Simulation summary

## an adlayer of acac on Ni/Si-terminated NiSi(010) (axes b < a < c), 1.73 nm² cell, acac: acetylacetonate
rev-vdW-DF2 results
Φ(θ = 0.6 nm⁻²): 4.67 eV
mean Bader charge per adsorbate at 0.6 per nm²: -2.18 e
Φ(θ = 1.2 nm⁻²): 4.38 eV
mean Bader charge per adsorbate at 1.2 per nm²: -2.20 e
Φ(θ = 1.7 nm⁻²): 4.15 eV
mean Bader charge per adsorbate at 1.7 per nm²: -2.18 e